Calculated properties

At the r2SCAN+rVV10 level, single Mg atom on freestanding pristine monolayer GaS (where the adatom comes to rest) shows a Mg Bader charge of 0.10 e, a m_Hirshfeld(Mg) of 0.00 μ_B, a net spin moment of 0 μ_B and a nearest-neighbor Mg–S distance of 3.89 Å. According to B2GP-PLYP-D3(BJ)//ωB97X-D3(BJ), gaseous RuOI (name: iodooxoruthenium) (remark: not checked against measurements; a ground state's spin is unsure) has an adiabatic ionization energy of 8.78 eV and an adiabatic electron affinity (AEA) of 2.45 eV. At the ωB97M-V//ωB97X-D3(BJ) level, the gas-phase dissociative electron attachment e⁻ + Ge(allyl)Me3 → Ge(allyl)Me2⁻ + CH3 (remark: not checked against measurements) shows an E_th (thermochemical, 0 K) of 1.98 eV. According to r2SCAN molecular dynamics, the recoil ejection of F from the surface of α-quartz SiO2(0001) with 9.7 geminal silanols per nm², then modified (added HF: 0.7 per nm²) (one trajectory with 10.22 eV imparted along the outward normal to F lying 2.44 Å below the uppermost atom and held to the surface by 1 F-Si bond, 1.44 nm² surface cell at 0 K) has a potential energy change at 57.2 fs of 7.40 eV and a potential energy change at 70.7 fs of 7.68 eV. According to transition-state theory on r2SCAN+rVV10, the reaction HfCp(NMe2)3 → Hf(C5H5)(NMe2)2* + NMe2* (HfCp(NMe2)3 = (cyclopentadienyl)tris(dimethylamido)hafnium) at a full inhibitor layer of 1,2,4-triazole (bound by triazole → C2H2N3* + ½ H2; 5.4 per nm²) on clean Cu(111) surface (1.48 nm² surface unit cell, gas-phase pressure of 10 Pa) (remark: not checked against measurements; a lower path may exist; an unconfirmed saddle; the inhibitors move aside, over an unknown barrier; with estimated vibrations) has a log10(r_net / s⁻¹) per site at 150 °C, competing reactions neglected of -19.7, a log10(r_net / s⁻¹) per site at 250 °C, competing reactions neglected of -16.2 and a log10(r_net / s⁻¹) per site at 350 °C, competing reactions neglected of -14.4. At the r2SCAN+rVV10//rev-vdW-DF2 level, the reaction Mo((CH3)3CN)2(N(CH3)2)2* → Mo(CH3C(CH2)(CH3)N)((CH3)3CN)(N(CH3)2)2* + H* on Mo(110) precovered with 9.1 NH per nm² (periodic surface cell of 1.75 square nanometres) (remark: the same calculation in rev-vdW-DF2 missed its lab check on clean surfaces' barriers; the layer rearranges into a higher form than its reference, and a lower one may exist; getting through the layer probably has a higher barrier; it binds differently on the clean surface) shows an E_TS(covered) − E_TS(clean), both relative to the gas phase of 3.23 eV. At the rev-vdW-DF2 on r2SCAN+rVV10 geometries level, one HF molecule in OSG (SiCOH) with one methyl group per three Si atoms (modeled as Si30C10O55H30) (most favorable site in one cell, center to nearest glass atom 2.62 Å before insertion, shortest contact after insertion 1.67 Å for H–O) (remark: not checked against measurements; the glass is a bond-switching model) shows a solution energy (relative to the free gas, negative if bound) of -0.50 eV. At the transition-state theory on optB88-vdW//r2SCAN+rVV10 level, the reaction N-H* + Ru(EtCp)(NC4H4) → N-Ru(EtCp)* + pyrrole (Ru(EtCp)(NC4H4) = (ethylcyclopentadienyl)(pyrrolyl)ruthenium) at a full inhibitor layer of acetic acid (bound by AcOH + NH2* → C2H3O2* + NH3; 4.3 per nm²), less one molecule per cell, on NH2/NH-terminated amorphous Si3N4 (4.3 NH2/nm², 4.3 NH/nm²) (1.16 nm² surface unit cell, gas-phase pressure of 10 Pa) (remark: not checked against measurements; its edge-sharing tetrahedra may be unusually reactive; one patch of a glass that a learned potential made; the slab has a lower form; with estimated vibrations) shows an Arrhenius E_a of the reaction from the adsorbed state at 250 °C of 1.95 eV, a log k (base 10, k in s⁻¹) for the surface reaction from the adsorbed state at 250 °C of -6.6, a log10 of the rate constant of the reverse reaction in s⁻¹ at 250 °C of 12.9, an Arrhenius activation energy for product desorption into the gas phase at 250 °C of 1.02 eV, a base-10 logarithm of the product desorption rate constant in s⁻¹ at 250 °C of 8.8 and a log10 of the reactive uptake coefficient at 250 °C of -17.7.